First-principles data

the reaction SiH2Cl2* → SiH2Cl* + Cl* on Si-terminated IrSi(011) (axes b < a < c) precovered with 4.4 PF3 per nm² (supercell area of 1.57 nm²) was studied in optB88-vdW//rev-vdW-DF2 (remark: not checked against measurements), where its ΔE_rxn (species adsorbed separately) equals -0.41 eV.

Within r2SCAN, a Cr_Pb center in antiferroelectric lead zirconium oxide (4-fold oxygen-coordinated 4g site, mean bond distance 2.50 Å) is found to have a number of unpaired electrons (q = +4) of 0.0, a number of unpaired electrons (q = +3) of 1, a number of unpaired electrons (q = +1) of 3, a number of unpaired electrons (q = 0) of 4, a number of unpaired electrons (q = -2) of 4 and a Cr local moment for q = +3 (PAW sphere) of 1.05 μ_B.

The (Si_Al + Ti_Al) complex in wurtzite aluminium nitride [P63mc] (charge 0, spin 1, about C1 symmetry, nucleus: Ti with 4 N at 2.06 to 2.18 Å, part of the defect and with the most spin) was studied in DD-PBE0 on HSE06 geometries (remark: transition-metal guests' couplings missed their lab check; much of the isotropic part may be the PAW potential's error; the orbital term is left out, and may be large), where its ⁴⁷Ti isotropic hyperfine coupling constant equals 31.1 MHz.

wurtzite CdSe (P6₃mc) with an Cl-for-Se substitution of 6.25%, 1.1×10²¹ per cm³ (ordered neutral dopants, r2SCAN+rVV10 lattice parameters of the pristine host, spin-orbit coupling neglected) was studied in HSE06 on r2SCAN geometries (remark: not checked against measurements), where its Fermi level relative to the conduction band minimum equals 1.495 eV.

A surface O atom (bonded to H and 2 Zn; donating an H bond to O; 0.1 Å above the adsorbate-free surface's top heavy atom) beside the adsorbed product of the step O-In(NMe2)2* + H2O → O-In(NMe2)(OH)* + HNMe2 (earlier: In(NMe2)3 monomer binds at O-H and loses NMe2 as HNMe2) on hydroxylated wurtzite ZnO(0001) with a bridging OH density of 5.6 × 10¹⁴ cm⁻² (coverage = 0.92/nm2) was studied in r2SCAN ΔSCF on r2SCAN+rVV10 geometries (remark: its lab check passed, but had no case like this; the slab has an unscreened polarization field; the slab's own field lowers the top's lines by roughly 0.2 eV against the substrate's; the product may have lower forms), where its O 1s BE (vs. E_vac of the adsorbate-free surface, one-point calibration to experiment) equals 533.42 eV, its O 1s BE shift from the substrate signal equals 0.14 eV and its initial-state O 1s chemical shift referenced to the substrate signal equals -0.58 eV.

Within r2SCAN on r2SCAN+rVV10 geometries, the reaction Ti-O + HF → Ti-F + H-O of one molecule with one Ti-O bond in SrTiO3 in non-crystalline form (at one 1.8 Å bond picked as typical, with the attacked Ti bonded to 4 O, and the leaving O to 1 Ti and 4 Sr at angles of 83°, 86°, 106° and 120° to the bond) (remark: the same calculation in r2SCAN+rVV10 missed its lab check on reaction energies; a learned potential made the glass; other bonds change too; the search is unsure in glasses with a metal; the molecule falls apart with no barrier; the attacked bond doesn't fully break) is found to have a product-state energy with the free molecule plus empty glass as the zero of energy (negative = more stable) of -0.62 eV.

The (F_O + Ta_Hf) complex in hafnium zirconate (HfZrO4) [Pc] (chemically ordered alloy, most stable configuration at every charge state) was studied in r2SCAN (remark: the pair may not be bound; the supercell may bias an open shell's anisotropy; not checked against measurements), where its sensitivity of the defect formation energy to biaxial tensile strain in the (001) plane, charge state +1, electron chemical potential at the VBM equals 23 meV/% and its strain derivative of the defect formation energy under uniaxial tension along [100], charge state +1, Fermi level at the VBM equals -5 meV/%.

platinum substituting for silicon with added hydrogen close to the interface between Si3N4 and Si(001) (Si side of interface 1, d = 3.9 Å) was studied in r2SCAN (remark: one site in one model; shallow levels aren't counted), where its equilibrium charge state at E_F = E_VBM of Si equals 1 e and its stable charge state with the Fermi level at the conduction band minimum of Si equals -1 e.

Within r2SCAN-D4//ωB97X-D3(BJ), the gas-phase conversion of Ta(CH3)2Cl3 to Ta(CH3)Cl4 via protonolysis by HCl with release of CH4 (remark: the same calculation in ωB97M-V missed its lab check on activation energies) is found to have a 298 K activation enthalpy for the singlet channel measured from the separated-reactant asymptote of 15.5 kJ mol⁻¹.

an extra Y atom in amorphous W39Si23N38 (relaxed from the largest voids, mean over sites) was studied in PBEsol on r2SCAN geometries (remark: the same calculation in r2SCAN missed its lab check; a learned potential made the glass; a lower path may be missing; the glass settled further at some sites; single hops understate the barrier to diffusion), where its E_m of the easiest single hop equals 2.56 eV.

Within r2SCAN on HSE06 geometries, C on O's site next to Hf on Zr's site in monoclinic ZrO2 [P21/c] (charge -1, spin 1/2, on the O site with 4 Zr at a mean 2.21 Å, about C1 symmetry, nucleus: Zr with 6 O at 2.05 to 2.31 Å and 1 C at 2.27 Å, 2.27 Å from the atom with the most spin) (remark: this charge is never the stable one; the isotropic part is numerically unsure by about 3 MHz; the isotropic part lacks core polarization; in a test radical the isotropic part was over 25% off the all-electron value) is found to have an isotropic ⁹¹Zr HFCC of -81.0 MHz.

the aqueous conversion of [Zr(C2O4)2(OH)(H2O)3]⁻ (dodecahedral, singlet, ligand bound by 4 carboxyl O) to [Zr(C2O4)2(OH)(H2O)]⁻ (octahedral, singlet, ligand bound by 4 carboxyl O) (balanced by liquid water; ligand, in any protonation state: oxalate) was studied in ωB97M-V/SMD//B3LYP-D4 with no outer waters (remark: not checked against measurements), where its standard free energy change ΔG° at 25 °C equals 6.4 kJ mol⁻¹.

Within r2SCAN+rVV10, F2 on bare tetragonal rutile TiO2(110) (molecularly adsorbed at 0.87 per nm²) (remark: at best metastable, as a reacted form is lower in r2SCAN+rVV10) is found to have a shortest bond length between an F atom of the adsorbate and an Ti atom of the surface of 2.31 Å and a largest F-F bond length change upon adsorption of 0.050 Å.

Within harmonic transition-state theory on r2SCAN+rVV10//rev-vdW-DF2, the reaction Cu(P(CH3)3)(acac)* → Cu(CH3C(O)CHC(CH2)O)(P(CH3)3)* + H* on Al-terminated θ-CuAl2(001) precovered with 21.9 Cu per nm² (1.83 nm² cell, acac: acetylacetonate) (remark: the same calculation in rev-vdW-DF2 missed its lab check on clean surfaces' barriers; the surface itself rearranges; a bond is so stretched that an adsorbate may be little more than its pieces; the layer rearranges into a lower form than its reference; an adsorbed state may be short-lived; it may split as it lands; counts from the reactant's rearranged layer; the top may be too high, as its layer is in a higher form than the reactant's; the layer is metastable; may be too fast, as any rise to the separated fragments isn't counted) is found to have a log₁₀ of the forward rate constant k_f (s⁻¹) at 200 °C of 1.9, a log₁₀ of the forward rate constant k_f (s⁻¹) at 300 °C of 3.6 and a log₁₀ of the forward rate constant k_f (s⁻¹) at 400 °C of 4.8.

A Si dangling bond (backed by one Ge, one O and one Si) with added CH3 (charge 0; 0.2 Å into the amorphous SiO2 from the Si0.75Ge0.25/SiO2 interface at the channel's upper face; nearest its centre are C at 0.2 Å, H at 1.1 Å and H at 1.2 Å) in a stack of HfO2/SiO2/Si0.75Ge0.25(001) (channel strained to Si) was studied in PBEsol on HSE06 geometries (remark: atoms' shifts narrowly missed their lab check; one small model of the interface; the alloy is an ordered stand-in), where its O 1s ΔBE due to the defect (initial state, single atom, r = 4.1 Å from the defect centre) equals 0.03 eV, its Si 2p ΔBE due to the defect (initial state, single atom, r = 4.2 Å from the defect centre) equals 0.02 eV and its Si 2p ΔBE due to the defect (initial state, single atom, r = 4.6 Å from the defect centre) equals 0.05 eV.

Within G0W0@ωB97X-D3(BJ)//ωB97X-D3(BJ), gaseous InMe(vinyl) (name: methyl(vinyl)indium) (remark: not checked against measurements) is found to have an ionization energy of occupied level 13, counted from the highest, degenerate levels grouped of 23.7 eV, an ionization energy of occupied level 14, counted from the highest, degenerate levels grouped of 24.1 eV and an ionization energy of occupied level 15, counted from the highest, degenerate levels grouped of 24.2 eV.